First-principles data

formula & space group & system & method & remark & result & measured \\
\hline
Ta-W-Mo compound TaWMo$_{3}$ & Cm & (0 1 0) surface plane, 8.9 Å thin film & r2SCAN & - & work function φ 4.62 eV & - \\
NaBa2Ni3O6 & Fmmm & - & SCAN & - & theoretical largest gap near E$_{F}$ 1.292 eV; theoretical energy gap between occupied and unoccupied states 0.000 eV & - \\
hafnium tantalum carbide (Hf$_{2}$Ta$_{5}$C$_{7}$) & R$\bar{3}$m & B dopant on a C site (site 4 of 4), 14.3% B doping & HISS & - & density of states within about 0.4 eV of the Fermi energy 0.202 states/eV per atom & - \\
bismuth antimonide (Bi$_{5}$Sb$_{7}$) & Cm & (0 1 0) surface plane, 13.2 Å thin film & r2SCAN & doubtful: the cells may differ in a second way, such as a distortion that only some of them made, so their differences needn't come from the stated change & E$_{vac}$ − E$_{VBM}$ 4.41 eV & - \\
InGa6PN3Sb3 & Cm & - & PBEsol & - & ΔH$_{f}$ -0.03 eV atom⁻¹ & - \\
NbPt5Cu2 & C2/m & neutral Pt-on-Cu antisite, 32-atom cell & r2SCAN & - & density of states within about 0.4 eV of the Fermi energy 0.604 states/eV per atom & - \\
rock-salt scandium monoselenide & Fm$\bar{3}$m & Mo dopant on a Sc site, 1 out of 16 & r2SCAN & - & density of states within about 0.4 eV of the Fermi energy 0.600 states/eV per atom & - \\
Sr3Au2Sn & P4/mmm & - & PBEsol & without LO-TO splitting & highest optical phonon frequency at Γ 140 cm⁻¹ & - \\
molybdenum vanadium oxide (Mo$_{2}$VO$_{6}$) & P4$_{2}$/mnm & (0 0 1) surface plane, 12.5 Å thin film & AM05 & doubtful: the cell's symmetry or starting geometry may have kept it from a lower structure & net magnetic moment μ 0.16 μ_B/atom & - \\
open-framework elemental silicon (Si24) & - & substitutional Co atom (site 1 of 3), 1 out of 60 & HSEsol & - & theoretical largest gap near E$_{F}$ 0.520 eV; theoretical energy gap between occupied and unoccupied states 0.520 eV; net spin magnetisation per cell 1 μB; largest on-site spin moment 1.583 μB & undoped Si (orthorhombic o-Si24 (CAS zeolite type), Cmcm): band gap = 1.3 eV (quasidirect, approximate) \\
Pd-Sn compound Pd$_{5}$Sn & Cmmm & (1 0 0) surface plane, 8.0 Å thin film & r2SCAN & - & mean nearest-neighbour (NN) spacing 2.718 Å; distance between the top and bottom atomic planes of the slab 6.038 Å; minimum atomic pair distance r$_{min}$ 2.680 Å & - \\
Ta-Cr-Mo compound TaCrMo$_{4}$ & P2/m & - & PET-OMat-S (machine-learned potential) & - & B$_{0}$ 234 GPa & - \\